First-principles data

We ran LDA on a 2D slab of CaO4Cl2 and found that its CBM depth below vacuum is 2.10 eV. We ran BEEF-vdW on neutral interstitial N in tetragonal IrAlO4 (space group No. 109) (48-atom cell, chemical potentials of the pure elements) (remark: doubtful: it includes the strain energy of another functional's geometry) and found that its defect formation energy is 5.38 eV. We ran PBEsol on an Au-on-Cd substitution (site 1 of 3) in monoclinic Cd3HgSe4 (space group No. 6) (1 out of 12) (remark: doubtful) and found that its total spin moment per cell is 0.146 Bohr magnetons and its maximum atom-resolved spin moment is 0.030 Bohr magnetons. When monoclinic Ta2SnO6 (space group No. 15) is calculated with HSE06, the computed largest gap near E_F is 3.125 eV and the computed HOMO-LUMO gap is 3.125 eV. We ran HSE06 on a (11-20)-oriented hexagonal Hf4C2AsTe surface (space group No. 187) (6.9 Å thick) (remark: doubtful: it includes the strain energy of another functional's geometry) and found that its surface energy per unit area is 2.01 J/m^2. We ran MGGAC on P substituting for O (next to 2 Ni) in La2NiO4 (space group Cmce) (12.5% P) and found that its D(E) averaged from about 0.4 eV below to about 0.4 eV above E_F is 0.205 states/eV per atom, its spin polarization around the Fermi energy is -52.63 %, its total spin moment per cell is 3.502 Bohr magnetons and its maximum atom-resolved spin moment is 1.395 Bohr magnetons. We ran r2SCAN on cubic Al3GaSb4 (space group No. 215) and found that its lattice parameter a is 6.172 Å, its ρ_calc is 4.503 g/cc, its mean nearest-neighbor separation is 2.670 Å and its average distance between Sb and its 4 nearest neighbours is 2.673 Å. When a (100)-oriented tetragonal CaAl4 surface (space group No. 139) (8.6 Å thick) is calculated with r2SCAN (remark: doubtful), the D(E) averaged from about 0.2 eV below to about 0.2 eV above E_F is 0.354 states/eV per atom. We ran r2SCAN+rVV10 on Ru substituting for Ni in CuAl2-type Ta2Ni (space group I4/mcm) (1 in 8) and found that its D(E) averaged from about 0.4 eV below to about 0.4 eV above E_F is 0.828 states/eV per atom. When neutral antisite Ge on the S sublattice (site 1 of 2) in monoclinic La4GeAsS2 (space group No. 10) (32-atom simulation cell) is calculated with r2SCAN, the mean radial shift ⟨Δr⟩ of the defect's first neighbours (negative if inward) is 0.000 Å and the displacement d_max of the most displaced host atom is 0.038 Å. We ran MS0 on an In-on-Ga substitution in monoclinic CsGaSe2 (space group No. 15) (1 out of 8) (remark: doubtful: it includes the strain energy of another functional's geometry) and found that its ΔE_sub is 0.31 eV. When Au substituting for Ir (10-fold site) in ZrIrSn (space group P-62c) (1 in 12) is calculated with HSE06, the D(E) averaged from about 0.4 eV below to about 0.4 eV above E_F is 0.243 states/eV per atom. When tetragonal TiTa2Si2 (space group No. 127) is calculated with r2SCAN, the lattice parameter a is 6.626 Å and the lattice parameter c is 3.494 Å. When tetragonal TaCr2 (space group No. 141) is calculated with PBEsol, the D(E) averaged from about 0.4 eV below to about 0.4 eV above E_F is 1.055 states/eV per atom. When a Pd-on-Cu substitution (next to 3 Ag and 9 Cu) in trigonal CoAg2Cu (space group No. 156) (doped with 11.1% palladium) is calculated with r2SCAN (remark: doubtful: the cells may differ in a second way, such as a distortion that only some of them made, so their differences needn't come from the stated change), the lattice parameter a is 2.755 Å, the lattice parameter c is 26.56 Å, the ⟨d⟩ from the doped site to its 12 NNs is 2.731 Å and the change in cell volume per atom is 1.061 %. When a neutral vacant Ca site in cubic NaCaCoH6 (space group No. 216) (36-atom simulation cell) is calculated with N12, the total spin moment per cell is 2 Bohr magnetons and the maximum atom-resolved spin moment is 0.467 Bohr magnetons. When a neutral Ta-on-W antisite (site 3 of 3) in Ta2W3MoN6 (space group Cm) (36-atom cell, from the pure elements) is calculated with HSE06 (remark: doubtful: it includes the strain energy of another functional's geometry), the defect formation energy is -2.37 eV. We ran r2SCAN+rVV10 on a 2D slab of monoclinic Sn2PtSe6 (space group No. 12) (2-layer-thick film) and found that its mean nearest-neighbor separation is 2.595 Å, its thickness t measured between outermost atomic centres is 9.265 Å and its mean spacing of neighbouring layers is 6.037 Å. When a (001)-oriented cubic CaIrP surface (space group No. 198) (6.1 Å thick) is calculated with HSE06, the D(E) averaged from about 0.2 eV below to about 0.2 eV above E_F is 0.444 states/eV per atom. We ran rVV10 on Mo4ReS9Te (space group Cm) and found that its formation energy is -0.75 eV/atom. When Ti6AlPb (space group P-3m1) is calculated with vdW-DF3-opt1 (remark: doubtful: it includes the strain energy of another functional's geometry), the formation energy is -0.18 eV/atom. We ran MS-PBEl on a (010)-oriented monoclinic Sc3AsTe3 surface (space group No. 11) (7.9 Å thick) and found that its ionisation energy is 4.91 eV. When Fe2CoPt7Ni4 (space group P4mm) is calculated with r2SCAN, the D(E) averaged from about 0.4 eV below to about 0.4 eV above E_F is 0.893 states/eV per atom, the spin polarization around the Fermi energy is -59.26 %, the G_Hill is 98.82 GPa, the Hill-averaged Young's modulus is 259.2 GPa, the C11 is 394.9 GPa and the C12 is 123.7 GPa. When a (10-10)-oriented trigonal Sr2RhGa6 surface (space group No. 164) (20.8 Å thick) is calculated with PBEsol, the computed energy band gap is 0.00 eV. We ran r2SCAN on a vanadium-on-Si substitution in zinc-blende SiC (doped with 3.7% vanadium) and found that its lattice parameter a is 4.366 Å, its ⟨d⟩ from the doped site to its 4 NNs is 1.961 Å and its change in cell volume per atom is 0.664 %. We ran r2SCAN on an Al-on-Pb substitution in monoclinic Sr2CaPbSe4 (space group No. 10) (1 out of 4) and found that its total spin moment per cell is 1 Bohr magnetons and its maximum atom-resolved spin moment is 0.436 Bohr magnetons. We ran WC on a Mn-on-Fe substitution (next to 8 Fe) in cubic Fe5Si3 (space group No. 229) (doped with 20% manganese) and found that its D(E) averaged from about 0.4 eV below to about 0.4 eV above E_F is 0.441 states/eV per atom, its spin polarization around the Fermi energy is 66.38 %, its total spin moment per cell is 3 Bohr magnetons and its maximum atom-resolved spin moment is 2.428 Bohr magnetons. When a (11-20)-oriented trigonal BaTlAs surface (space group No. 156) (6.9 Å thick) is calculated with r2SCAN, the ionisation energy is 3.39 eV. We ran PBEsol+DMFT on FeNiSe4 (space group C2/m) and found that its maximum PM-phase persistent d-shell moment is 1.186 Bohr magnetons, its highest instantaneous on-site magnetic moment of the d electrons is 1.972 Bohr magnetons and its quasiparticle mass enhancement 1/Z is 2.079. When Zr6FeSn2 (space group P-62m) is calculated with HSE06, the computed energy band gap is 0.00 eV. We ran HSE06 on orthorhombic Ag2PO4 (space group No. 70) (remark: doubtful: it includes the strain energy of another functional's geometry) and found that its formation energy is -1.16 eV/atom. We ran r2SCAN+SOC on monoclinic Hf5C3Sn2 (space group No. 12) and found that its D(E) averaged from about 0.4 eV below to about 0.4 eV above E_F is 0.263 states/eV per atom.